Computed values

SevenNet-l3i5 (machine-learned potential) predicts that a neutral Ta-on-Mo antisite in TaMoS2Se2 (R3m) (24-atom cell, from the pure elements) (remark: doubtful: it includes the strain energy of another functional's geometry) has a formation energy of -0.46 eV.
r²SCAN predicts that the neutral Mg self-interstitial in PbMgSeTe (R3m, no. 160) (28-atom supercell, elemental reference states) has a formation energy of 1.70 eV.
PBE gives a neutral B-on-Al antisite (site 1 of 2) in GaAl2BN4 (Aem2, no. 39) (32-atom supercell, elemental reference states) a formation energy of 2.46 eV.
PBEsol gives a neutral Ba monovacancy (site 2 of 2) in Ba2SrTi3O9 (barium strontium titanium oxide) (P4mm, no. 99) (30-atom supercell, elemental reference states) a formation energy of 8.85 eV.